At the DFT-PBE level, the neutral $\mathrm{H_{i}}$ defect in SiC$_7$ (P$\bar{4}$2m) (biaxial ε$_∥$ = +0.8% on (001), 32 atoms/cell) shows a total spin magnetic moment of the cell of 1 μ_B and a largest local magnetic moment (spin contribution) of 0.207 μ_B. At the PET-OMAD-S (machine-learned potential) level, TaNb$_3$P$_4$ (C2) shows a formation enthalpy of -1.08 eV/atom. At the PW91 level, Sn$_2$Si$_3$CGe$_4$ (Cm) (remark: doubtful: it includes the strain energy of another functional's geometry) shows a formation enthalpy of 0.26 eV/atom. According to PW91, the (10-10) surface of Ti2CN (R-3m) (3.5 Å film) has an electron work function of 3.04 eV. At the DFT-PBEsol level, the (10$\bar{1}$0) face of Ta$_2$NbC$_3$ (P$\bar{3}$m1) (5.4 Å thick) shows an electron work function of 4.31 eV. At the DFT (LDA) level, the (11$\bar{2}$0) face of MgAg (R$\bar{3}$m) (4.5 Å thick) shows an electron work function of 3.77 eV. According to RPBE+D3, Cd2BrCl3 (Fmm2) (remark: doubtful) has a hole effective mass m$_h$* harmonically averaged over directions of 1.287 m0. According to DFT-PBEsol, SnGeSi (P3m1) has a cell length a of 4.144 angstrom and a cell length c of 20.57 angstrom. According to vdW-DF-cx, the (010) face of orthorhombic NiGe (Pnma) (5.2 Å thick) has an E$_{surf}$ of 1.84 J/m². At the MACE-MPA-0 (machine-learned potential) level, PtIrPd$_2$Ge$_2$Si$_2$ (Pm) shows an aggregate shear-wave velocity V$_S$ of 2.330 km s⁻¹ and a Debye temperature from elastic constants of 311.2 K. According to PBEsol+D3, the (111) face of diamond (C) (4.1-Å-thick slab passivated with hydrogen) (remark: doubtful) has a theoretical band-gap energy of 4.45 eV. In the lab, bulk C (diamond II, Fd-3m) shows a band gap of 5.47 eV. At the PBE+D3(BJ) level, W$_3$MoS$_8$ (P$\bar{6}$m2) shows a cell length a of 3.152 angstrom and a cell length c of 24.23 angstrom. According to SevenNet-l3i5 (machine-learned potential), the $\mathrm{Ga_{Co}}$ defect in RuCo$_2$NiSi$_8$ (P4/mmm) (1/4 substitution) has an energy of substitution of 2.18 eV. According to DFT-PBEsol, In3P2As (P3m1) has an average volume per atom of 26.3 Å3/atom. At the BLYP level, the (100) face of theta-Al$_2$O$_3$ (5.8 Å thick) shows an ionization energy of 6.82 eV. According to DFT-PBE, the (100) face of ZrTiSi$_2$ (Pmn2$_1$) (5.6 Å thick) has an electron work function of 3.87 eV.